## MgRh4Sc3Te4 (P-43m)
r²SCAN+rVV10 results
density: 7.36 g/cc
formation energy ΔEcp relative to the most competing phases: 28 meV/atom
atomisation energy per atom: 5.03 eV atom⁻¹
DOS at EF: 0.25 per eV per atom

## NbGaSi (Cmcm)
HSE results
density: 6.90 g/cc
formation energy ΔEcp relative to the most competing phases: 15 meV/atom